## CaLaZnCu (P3m1)
r2SCAN results
formation energy from the elements: -0.13 eV per atom

## ordered In₀.₂₅Ga₀.₇₅As₀.₅P₀.₅ (Amm2)
r2SCAN results
formation energy from the elements: -0.43 eV per atom

## NbSiBi (P4/nmm)
PET-MAD-S 1.6 (machine-learned potential) results
formation energy from the elements: -0.20 eV per atom

## ordered Mg₀.₈Hg₀.₂S₀.₂Te₀.₈ (R3m)
BLYP results
remark: doubtful: it includes the strain energy of another functional's geometry
formation energy from the elements: -0.91 eV per atom

## PtSeTe (C2/m)
rev-vdW-DF2 results
remark: doubtful: it includes the strain energy of another functional's geometry
formation energy from the elements: -0.34 eV per atom

## MgLa₂Al (P4/mmm)
HSE06 results
formation energy from the elements: -0.31 eV per atom

## Cu₄TiSe₄ (I-42m)
LDA results
remark: doubtful: it includes the strain energy of another functional's geometry
formation energy from the elements: -0.47 eV per atom

## Cu₂CrS₄ (P-42m)
BEEF-vdW results
formation energy from the elements: -0.43 eV per atom